We ran PBEsol on the (110) surface of Pd8AuIn2 (space group C2/m) (7.7 Å film) and found that its surface energy is 1.73 J/m2.